{"compound": "Co2N (dicobalt nitride)", "space_group": "Pnnm, orthorhombic", "system": "+3.6% shear deformation between [001] and [100]", "method": "PET-OMAD-S (machine-learned potential)", "remark": "without LO-TO splitting", "highest Γ-point phonon frequency [1/cm]": 653}
{"compound": "ordered Zr0.5Hf0.5GeO4", "space_group": "Immm, orthorhombic", "system": "under 5 GPa", "method": "PBEsol", "remark": "without LO-TO splitting", "highest Γ-point phonon frequency [1/cm]": 815}
{"compound": "GeSi4", "space_group": "Imma", "method": "PBEsol", "remark": "without LO-TO splitting", "highest Γ-point phonon frequency [1/cm]": 499}
{"compound": "PdCu2", "space_group": "C2/m", "system": "-1.2% uniaxial strain along [100]", "method": "MACE-MPA-0 (machine-learned potential)", "remark": "without LO-TO splitting", "highest Γ-point phonon frequency [1/cm]": 225}
{"compound": "MoSi2-type Ti2Pd", "system": "-2.25% [100] uniaxial strain, lateral dimensions fixed", "method": "EAM (force field)", "remark": "without LO-TO splitting", "highest Γ-point phonon frequency [1/cm]": 264}
{"compound": "Cd2GeTe4", "space_group": "I-4, tetragonal", "system": "at the lattice parameters of Hg2GeTe4", "method": "HSEsol", "remark": "without LO-TO splitting", "highest Γ-point phonon frequency [1/cm]": 248}
{"compound": "Cu2CaGeTe4", "space_group": "I-42m, tetragonal", "system": "ε_biax = -2.4% in the (100) plane", "method": "HSE06", "remark": "without LO-TO splitting", "highest Γ-point phonon frequency [1/cm]": 240}
{"compound": "CaSn2Te3", "space_group": "P-3m1", "method": "PBEsol", "remark": "without LO-TO splitting", "highest Γ-point phonon frequency [1/cm]": 185}
{"compound": "Ta3Nb3As3Sb2P", "space_group": "C2", "system": "-0.75% biaxial strain in the (001) plane", "method": "PBEsol", "remark": "without LO-TO splitting", "highest Γ-point phonon frequency [1/cm]": 361}
{"compound": "FeSi-type RuGe", "system": "+2% [111] uniaxial strain, lateral dimensions fixed", "method": "PET-OMat-S (machine-learned potential)", "remark": "without LO-TO splitting", "highest Γ-point phonon frequency [1/cm]": 282}
{"compound": "Ti5Al2", "space_group": "C2/m, monoclinic", "system": "under 3 GPa", "method": "HSE06", "remark": "without LO-TO splitting", "highest Γ-point phonon frequency [1/cm]": 339}
{"compound": "Ag2CdTiS2Se2", "space_group": "Fmm2, orthorhombic", "method": "PBEsol", "remark": "without LO-TO splitting", "highest Γ-point phonon frequency [1/cm]": 396}
{"compound": "LiGeNO", "space_group": "Pmmn, orthorhombic", "method": "MACE-MPA-0+D3(BJ) (machine-learned potential)", "remark": "without LO-TO splitting", "highest Γ-point phonon frequency [1/cm]": 642}
{"compound": "MnTlSn", "space_group": "I4mm, tetragonal", "method": "r2SCAN", "remark": "doubtful: it relaxed to a cell whose proportions differ from the given one's by over 8%; without LO-TO splitting", "highest Γ-point phonon frequency [1/cm]": 132}
{"compound": "NaBHfO4", "space_group": "I-4", "system": "on the lattice of NaBTiO4", "method": "HSE06", "remark": "without LO-TO splitting", "highest Γ-point phonon frequency [1/cm]": 965}
{"compound": "Al2TeSe4", "space_group": "I4/m, tetragonal", "system": "under 1 GPa", "method": "PBEsol", "remark": "without LO-TO splitting", "highest Γ-point phonon frequency [1/cm]": 406}
{"compound": "Y2Rh2In", "space_group": "Immm", "method": "PBEsol", "remark": "without LO-TO splitting", "highest Γ-point phonon frequency [1/cm]": 200}
{"compound": "Bi2In2S5O", "space_group": "P1, triclinic", "method": "PBEsol", "remark": "without LO-TO splitting", "highest Γ-point phonon frequency [1/cm]": 463}
{"compound": "ordered Ga0.6Al0.4As0.8Sb0.2", "space_group": "R3m, rhombohedral", "system": "at the lattice parameters of Ga3Al2P4Sb", "method": "PBEsol", "remark": "without LO-TO splitting", "highest Γ-point phonon frequency [1/cm]": 400}
{"compound": "VMoIrAu", "space_group": "Pmmm, orthorhombic", "method": "PBEsol", "remark": "without LO-TO splitting", "highest Γ-point phonon frequency [1/cm]": 224}
{"compound": "Zr2TiSe6", "space_group": "C2/m", "method": "r2SCAN+rVV10", "remark": "without LO-TO splitting", "highest Γ-point phonon frequency [1/cm]": 274}
{"compound": "Zr2Au3", "space_group": "P4/nmm, tetragonal", "method": "r2SCAN", "remark": "without LO-TO splitting", "highest Γ-point phonon frequency [1/cm]": 219}
{"compound": "TaRhPtZn", "space_group": "I-4m2, tetragonal", "method": "HSE06", "remark": "without LO-TO splitting", "highest Γ-point phonon frequency [1/cm]": 206}
{"compound": "Cd3HgS2Te2", "space_group": "P3m1", "system": "+2% uniaxial strain along [0001], other dimensions held", "method": "MACE-MPA-0 (machine-learned potential)", "remark": "without LO-TO splitting", "highest Γ-point phonon frequency [1/cm]": 238}
{"compound": "ordered Ti0.5Hf0.5O2", "space_group": "I4_1/a, tetragonal", "method": "HSE06", "remark": "without LO-TO splitting", "highest Γ-point phonon frequency [1/cm]": 801}
{"compound": "PbMnF6", "space_group": "R-3, rhombohedral", "method": "PBEsol", "remark": "without LO-TO splitting", "highest Γ-point phonon frequency [1/cm]": 587}
{"compound": "PdNiCu4", "space_group": "P4/mmm, tetragonal", "method": "PBEsol", "remark": "without LO-TO splitting", "highest Γ-point phonon frequency [1/cm]": 274}
{"compound": "TeS2 (tellurium disulfide)", "space_group": "Fdd2, orthorhombic", "method": "r2SCAN", "remark": "without LO-TO splitting", "highest Γ-point phonon frequency [1/cm]": 360}
{"compound": "chalcopyrite zinc tin arsenide", "space_group": "I-42d, tetragonal", "system": "ε_biax = +0.5% in the (001) plane", "method": "HSE06", "remark": "without LO-TO splitting", "highest Γ-point phonon frequency [1/cm]": 234}
{"compound": "Mn3Co4Ge", "space_group": "I4/mmm, tetragonal", "method": "PBEsol", "remark": "without LO-TO splitting", "highest Γ-point phonon frequency [1/cm]": 306}
{"compound": "ordered Cd0.2Zn0.8Te", "space_group": "P3m1, trigonal", "system": "+2% biaxial strain in (0001), no Poisson relaxation", "method": "r2SCAN", "remark": "without LO-TO splitting", "highest Γ-point phonon frequency [1/cm]": 192}
{"compound": "Cd6Se4TeS", "space_group": "Cm, monoclinic", "method": "PET-OMat-S (machine-learned potential)", "remark": "without LO-TO splitting", "highest Γ-point phonon frequency [1/cm]": 244}